DFT results

Formula & Symmetry & Theory & Transverse sound velocity vt of the polycrystalline aggregate [km/s] & Elastic Debye temperature θD [K] \\
\hline
MnRu3In4Sn4 & P4 & MACE-MPA-0 (machine-learned potential) & 2.237 & 270.2 \\
BeZnTe2 & Cm & GGA-PBEsol & 2.375 & 269.6 \\
Mn3Ge2 & R-3m & GGA-PBEsol & 3.010 & 427.4 \\
ordered Ag8Si0.5Ge0.5 & C2/m & PET-OMat-S (machine-learned potential) & 1.357 & 175.8 \\
ordered Ta0.75Nb0.25Cr2 & P-4m2 & PET-OMat-S (machine-learned potential) & 2.600 & 362.8 \\
Cd2Zn4STe4Se & Cm & Stillinger-Weber (force field) & 2.180 & 240.0 \\
CoCu2Al3 & P3m1 & GGA-PBEsol & 3.184 & 451.2 \\
Rb2GeClI3 & Immm & GGA-PBEsol & 1.285 & 126.3 \\
Y6AsBi4Sb & C2 & SevenNet-l3i5 (machine-learned potential) & 1.853 & 197.6 \\
Ag6Cu3AlIn2 & C2/m & MACE-MPA-0 (machine-learned potential) & 1.548 & 202.9 \\
Sr2Ca3Bi2O2 & P-4m2 & DFT-LDA & 2.366 & 270.0 \\
CaPb3Ag4Bi4 & Cm & MACE-MPA-0 (machine-learned potential) & 0.918 & 101.1 \\
Sn4Pb3GeSe2Te6 & Pm & PET-MAD-S 1.6 (machine-learned potential) & 1.501 & 155.8 \\
PdPt3Si4 & Pm & r²SCAN & 2.612 & 353.1 \\
Li2B2SeS3 & C2 & MACE-MPA-0 (machine-learned potential) & 3.504 & 466.0 \\
ZrTi3Fe2As3 & Amm2 & PET-OMat-S (machine-learned potential) & 3.298 & 440.2 \\
Ba4HfZrO8 & Cmmm & SevenNet-l3i5 (machine-learned potential) & 3.024 & 387.0 \\
CsRbSrSn2S4 & Cm & PET-OMAD-S (machine-learned potential) & 1.520 & 162.6 \\
NiPt3S4 & Fmmm & PET-OMat-S (machine-learned potential) & 2.035 & 259.4 \\
TaTi2Ni3Al18 & C2 & EAM (force field) & 2.827 & 373.4 \\
HfVCo2Si2 & Pmn2_1 & SevenNet-0 (machine-learned potential) & 2.639 & 373.7 \\
Mn3Fe4Co & Pmm2 & MEAM (force field) & 2.452 & 360.6 \\
LuSc5IrO12 & P1 & MACE-MPA-0+D3(BJ) (machine-learned potential) & 3.389 & 498.8 \\
ZnAlGaSiAs4 & I-4 & HSE & 3.192 & 374.5 \\